{"compound": "SiH₂_ad → SiH_ad + H_ad on the (010) facet of ScSi terminated by both Sc and Si (axis lengths c < a < b)", "method": "r²SCAN+rVV10//rev-vdW-DF2", "remark": "not checked against measurements; the program warned about an electronic state", "reaction energy for separately adsorbed reactants and products [eV]": -0.52}
{"compound": "α-quartz germania", "system": "Vac_O–Vac_O complex, charge +1, spin 1/2, about C1 symmetry, nucleus: O with 2 Ge at 1.73 to 1.78 Å, 1.78 Å from the atom with the most spin, the higher in isotropic coupling's size of 2 such", "method": "DFT-HSE06", "remark": "this charge is never the stable one", "¹⁷O hyperfine coupling (Axx + Ayy + Azz)/3 [MHz]": -71.0, "axial component of the ¹⁷O hyperfine tensor, (A∥ − A_iso)/2 [MHz]": -8.31, "¹⁷O nuclear quadrupole coupling e²Qq/h [MHz]": -7.54, "asymmetry parameter of the electric-field-gradient (EFG) tensor": 0.58, "Voronoi spin population of the atom [electrons]": 0.051, "s-projected spin magnetization within the atom's PAW sphere [electrons]": 0.008}
{"compound": "Pd₂NiTe₂", "space_group": "Ibam", "system": "r2SCAN-relaxed structure, c < a < b", "method": "DFT-PBEsol", "average carrier speed at the Fermi level [×10⁵ m/s]": 4.60}
{"compound": "the gas-phase dissociative ionization e⁻ + GaBr3(CO) → GaBr2(CO)⁺ + Br + 2 e⁻", "method": "PBE0-D3(BJ)//ωB97X-D3(BJ)", "remark": "not checked against measurements", "thermochemical onset at 0 K [eV]": 10.89}
{"compound": "the aqueous cleavage of the Si-Si bond of SiH(OH)-Si on an edge of a ten-atom cage cut from silicon and capped with H, as on a (100) face (a cluster model of silicon) by HF", "system": "3 further explicit waters, etchant at 1 mol/L, associative path", "method": "ωB97M-V/SMD//B3LYP-D4", "remark": "this method missed its lab check", "electronic energy of the post-reactive complex measured from the reactants at infinite separation [kJ/mol]": -123.7}
{"compound": "gaseous VCl3(NMe2)", "system": "name: trichloro(dimethylamido)vanadium", "method": "binary-encounter-Bethe (BEB) theory on Hartree-Fock orbitals with an ωB97M-V threshold", "remark": "not checked against measurements; its ionization threshold is unsure; Hartree-Fock's electronic state may differ from DFT's", "total ionization cross section at an incident electron energy of 70 eV [Å²]": 19.3, "total ionization cross section at an incident electron energy of 100 eV [Å²]": 18.8, "total ionization cross section at an incident electron energy of 200 eV [Å²]": 15.0, "total ionization cross section at an incident electron energy of 500 eV [Å²]": 8.87, "total ionization cross section at an incident electron energy of 1000 eV [Å²]": 5.39}
{"compound": "HfZrO4", "space_group": "Pc", "system": "interstitial O, polar orthorhombic phase, Hf and Zr in alternate (001) planes, charge -1, spin 1/2, about C1 symmetry, nucleus: O with 1 O at 2.00 Å, 2 Zr at 2.07 to 2.09 Å and 1 Hf at 2.33 Å, part of the defect, 2.0 Å from the atom with the most spin", "method": "DFT-HSE06", "remark": "this charge is never the stable one", "net p-electron spin within the atom's projector augmented-wave sphere [electrons]": 0.326}
{"compound": "amorphous indium gallium oxide with an atomic In:Ga ratio of 1:1", "system": "In atom (bonded to 7 O at 2.12 to 2.56 Å), defect-free, melt-quenched sample 1", "method": "DFT-r2SCAN", "remark": "such values missed their lab check, which had only other elements; a learned potential made the glass", "¹¹⁵In quadrupole coupling C_Q (eQV_zz/h) [MHz]": 112, "EFG tensor asymmetry": 0.83}